monoclinic TiTa₃Nb₆ [P2₁/m] was studied in r²SCAN, where its density of electronic states at εF equals 1.36 per eV per atom.
Within r²SCAN, cubic TaNiIrZn [F-43m] is found to have a number of 3d electrons per zinc atom in filled states of 9.9 and an occupied Zn 3d band centre relative to EF of -7.53 eV.
Within r²SCAN, orthorhombic Zr₂Zn₃ [Fdd2] is found to have a distance between nearest zinc atoms of 2.48 Å and a nearest-neighbour Zr–Zn distance of 2.81 Å.
Within r²SCAN+rVV10, MnTa2S6 [C2/m] is found to have a linear pressure coefficient of Eg of -3.4 meV/GPa, a calculated dE_g/d ln V of 0.11 eV, a calculated derivative of the smallest direct gap with respect to ln V of 0.52 eV, a logarithmic derivative of the magnetic moment with respect to volume of 0.17 and a modulus of hydrostatic compression of 32.4 GPa.
Within r²SCAN, trigonal Li₂CeP₂ [P-3m1] is found to have a conduction-band density-of-states effective mass of 21 m_e, a Nc at 300 K of 2.4e+21 per cm³, an energy of the next conduction band above the lowest one of 0.05 eV, an effective hole mass of 1.6 m_e, a hole density-of-states effective mass of 6.7 m_e and a valence-band effective DOS at 300 K of 4.4e+20 per cm³.
monoclinic SrCaMnGaO₅ [C2] was studied in r²SCAN+U, where its valence-band effective DOS at 300 K equals 9.5e+19 per cm³, its valence-band separation Ev1 − Ev2 within the VBM spin channel equals 0.65 eV and its energy spacing ΔE between the α- and β-spin valence-band tops equals 0.11 eV.
Heusler Co₂MnSi [Fm-3m] was studied in r²SCAN+SOC, where its Co orbital moment for magnetization along the a axis equals 0.020 μB and its Mn orbital moment for magnetization along the a axis equals 0.010 μB.
triclinic CsLuP₂S₆ [P-1] was studied in r²SCAN+rVV10 shifted to the HSE06 gap, where its n(0) equals 2.18, its high-frequency dielectric constant equals 4.74, its real part of the complex refractive index at 589 nm equals 2.27, its long-wavelength Δn equals 0.204, its optical birefringence at 589 nm equals 0.236 and its νd equals 19.
monoclinic CsCaMnCl₅ [C2/c] was studied in r²SCAN+U+rVV10 shifted to the HSE06 gap, where its refractive index n at 3° from [100] (λ = 589 nm) equals 1.64, its index of refraction along b at a wavelength of 589 nm equals 1.66 and its index of refraction at 589 nm almost perpendicular to the ab-plane equals 1.66.
rhombohedral Rh₃PdPt₃ [R-3] was studied in r²SCAN, where its total magnetic moment per atom equals 0.6 Bohr magnetons per atom.
tetragonal Tm₂Ge₂O₇ was studied in r²SCAN, where its valence-band hole effective mass within the ab plane equals 30 m_e and its hole effective mass along the c axis equals 6.0 m_e.
TiOF [P41212] was studied in r²SCAN+U, where its electron effective mass in the ab plane equals 2.7 m_e and its electron effective mass along [001] equals 3.2 m_e.
RhIrZnSi [F-43m] was studied in r²SCAN, where its ΔHf equals -0.6 eV per atom.
SrCdGeSe4 [Ama2] was studied in r²SCAN+rVV10, where its hole effective mass along [010] equals 0.39 m_e, its hole effective mass along the c axis equals 0.96 m_e and its a-axis hole mass mh,a equals 2.2 m_e.
Within r²SCAN, tetragonal Ti₂WRh₉ [P4/mmm] is found to have a principal EFG component Vzz at the Ti site of 0.29 ×10²¹ V/m², a (Vxx − Vyy)/Vzz at the Ti site of 0.00, an absolute value of eQV_zz/h at the titanium nucleus of 1.74 MHz, a maximum titanium nuclear quadrupole resonance (NQR) frequency of 0.373 MHz, a principal EFG component Vzz at the W site of -1.82 ×10²¹ V/m² and a (Vxx − Vyy)/Vzz at the W site of 0.00.
Within r²SCAN, SrMgGaAl2 [Imm2] is found to have a plasma energy ħω_p of 4.28 eV, a Fermi-surface rms average of vF of 8.16 ×10⁵ m/s, a ρ0λ product of 22.5 ×10⁻¹⁶ Ω m², a minimum unscreened plasma frequency of 3.01 eV, an ωp,max of 5.01 eV and a ρ0λ along the best axis of 16.9 ×10⁻¹⁶ Ω m².